Calculations on Al interstitial at the Si-core 90° basal Shockley partial dislocation in silicon carbide (P63mc) (4H polytype, Burgers vector 1/3⟨1-100⟩, line along ⟨11-20⟩, glide plane (0001), core structure: glide set, with the double-period reconstruction, one defect per 12.3 Å of line) with r²SCAN (remark: not checked against measurements) yield a transition level above the bulk valence band (+3/+1, at the core) of 0.77 eV, a transition level above the bulk valence band (+1/0, at the core) of 1.71 eV, a transition level above the bulk valence band (0/-1, at the core) of 1.96 eV and a transition level above the bulk valence band (+3/+1, in the bulk) of 1.76 eV.
With r²SCAN, we obtain for Ga-site Mn at the 90° As-core Shockley partial in gallium(III) arsenide (F-43m) (Burgers vector 1/6⟨112⟩, line along ⟨110⟩, glide plane (111), core structure: glide set, with the double-period reconstruction, one defect per 16.0 Å of line) (remark: not checked against measurements) a transition level above the bulk valence band (0/-1, in the bulk) of 0.11 eV.
With HSE06 on r2SCAN geometries, we obtain for Ni dopant on the Si lattice site at the Shockley partial with 90° between its line and Burgers vector in silicon (Fd-3m) (Burgers vector 1/6⟨112⟩, line along ⟨110⟩, glide plane (111), core structure: glide set, with the double-period reconstruction, one defect per 15.4 Å of line) (remark: not checked against measurements) a transition level above the bulk valence band (-1/-2, in the bulk) of 1.09 eV.
Calculations on Zn on Ga's site at the Ga core of the 90° Shockley partial in GaP (F-43m) (Burgers vector 1/6⟨112⟩, line along ⟨110⟩, glide plane (111), core structure: glide set, with the double-period reconstruction, one defect per 15.4 Å of line) with r²SCAN (remark: not checked against measurements; includes the potential of a charged line, which depends on the cell) yield a transition level above the bulk valence band (+1/-1, at the core) of 0.91 eV.
Calculations on interstitial fluorine at an a-type threading edge dislocation (TED) in gallium(III) nitride (P63mc) (Burgers vector 1/3⟨11-20⟩, line along [0001], glide plane (1-100), core structure: 5/7 ring, one defect per 10.4 Å of line) with r²SCAN (remark: not checked against measurements) yield a transition level above the bulk valence band (+1/0, at the core) of 1.59 eV, a transition level above the bulk valence band (0/-2, at the core) of 1.80 eV, a transition level above the bulk valence band (+3/+2, in the bulk) of 0.02 eV and a transition level above the bulk valence band (+2/-1, in the bulk) of 0.34 eV.